4H-SiC, silicon on the carbon site complexed with oxygen at an interstitial site, at the k site of C, total magnetic moment 1 μ_B for q = +1 and 0 μ_B for q = 0 by DD-r²SCAN (remark: one charge is never the lowest (negative U); such values missed their lab check) → vertical PL energy, conduction band electron captured by the defect at q = +1 1.34 eV, vertical photoionization energy for electron emission from charge state 0 2.94 eV, vertical emission energy for radiative hole capture at charge state 0 0.56 eV, E_abs for hole photoemission to the valence band from q = +1 (vertical) 2.17 eV
monoclinic HfO2 (space group P21/c), Ti on Hf's site next to a vacancy of O, on the O site with 3 Hf neighbours at a mean 2.08 Å, net spin 2 μB at charge 0 and 1 μB at charge -1, in a metastable form at charge -1 by DD-r²SCAN (remark: the host also self-traps holes; such values missed their lab check) → vertical emission energy for radiative hole capture at charge state -1 3.99 eV, E_abs for hole photoemission to the valence band from q = 0 (vertical) 5.89 eV
AlN, sodium substituting for aluminum, overall spin moment 1 μB when the defect charge is -1, 0 μB when it is -2 by HISS (remark: such values missed their lab check) → vertical PL energy, conduction band electron captured by the defect at q = -1 3.37 eV, vertical photoionization energy for electron emission from charge state -2 5.17 eV, vertical emission energy for radiative hole capture at charge state -2 1.45 eV, E_abs for hole photoemission to the valence band from q = -1 (vertical) 3.24 eV
β-Ga2O3 (space group C2/m), Na on Ga's site, on the Ga site with 6 O neighbours at a mean 2.00 Å, net spin 1 μB at charge -1 and 0 μB at charge -2 by HISS (remark: the host also self-traps holes; such values missed their lab check) → vertical emission energy for radiative hole capture at charge state -2 0.72 eV, E_abs for hole photoemission to the valence band from q = -1 (vertical) 3.55 eV
rutile TiO₂ (space group P4₂/mnm), rhenium substituting for titanium, μ_tot(q = +1) = 2 μB, μ_tot(q = 0) = 3 μB, q = +1 in a metastable atomic configuration by HSE06 hybrid DFT (remark: depends on the cell's size; such energies were too low in their lab check) → vertical PL energy, conduction band electron captured by the defect at q = +1 0.28 eV, vertical photoionization energy for electron emission from charge state 0 1.94 eV
ZrHfO₄ (space group Pc), germanium substituting for hafnium, overall spin moment 1 μB when the defect charge is -1, 0 μB when it is -2 by HSE06 hybrid DFT (remark: one charge is never the lowest (negative U); the host also self-traps holes; such energies were too low in their lab check) → vertical emission energy for radiative hole capture at charge state -2 2.32 eV, E_abs for hole photoemission to the valence band from q = -1 (vertical) 4.85 eV
GaN, gallium monovacancy complexed with fluorine at an interstitial site, overall spin moment 2 μB when the defect charge is 0, 1 μB when it is -1 by r2SCAN meta-GGA (remark: the same atoms are lower as another defect; the spin is unsure; such energies were too low in their lab check) → vertical PL energy, conduction band electron captured by the defect at q = 0 0.88 eV, vertical photoionization energy for electron emission from charge state -1 1.61 eV, vertical emission energy for radiative hole capture at charge state -1 0.75 eV, E_abs for hole photoemission to the valence band from q = 0 (vertical) 1.49 eV
cubic In₂O₃, cobalt substituting for indium, 6-fold O-coordinated In site, mean distance 2.18 Å, total magnetic moment 1 μB for q = +1 and 2 μB for q = 0, metastable configuration for q = 0 by DD-r²SCAN (remark: a lower electronic state was found; the host also self-traps holes; such values missed their lab check) → vertical emission energy for radiative hole capture at charge state 0 0.53 eV, E_abs for hole photoemission to the valence band from q = +1 (vertical) 2.51 eV
diamond cubic Si (space group Fd-3m), C on Si's site next to interstitial Fe, net spin 3 μB at charge +1 and 2 μB at charge 0, in a metastable form at charge +1 by r2SCAN meta-GGA (remark: the pair isn't bound at some charges; such energies were too low in their lab check) → vertical PL energy, conduction band electron captured by the defect at q = +1 0.50 eV, vertical photoionization energy for electron emission from charge state 0 0.69 eV, vertical emission energy for radiative hole capture at charge state 0 0.08 eV, E_abs for hole photoemission to the valence band from q = +1 (vertical) 0.27 eV
θ-Al2O3 (space group C2/m), vacancy of Al, on the Al site with 4 O neighbours at a mean 1.77 Å, net spin 2 μB at charge -1 and 1 μB at charge -2, in a metastable form at charge -2 by DD-r²SCAN (remark: such values missed their lab check) → vertical PL energy, conduction band electron captured by the defect at q = -1 3.34 eV, vertical photoionization energy for electron emission from charge state -2 6.53 eV, vertical emission energy for radiative hole capture at charge state -2 2.12 eV, E_abs for hole photoemission to the valence band from q = -1 (vertical) 5.31 eV